1. HfW gate electrode on a-SiO$_2$: r2SCAN (remark: a learned potential made the glass) Φ$_m$,eff 3.892 eV, vacuum work function of the electrode cleaved from the insulator 3.423 eV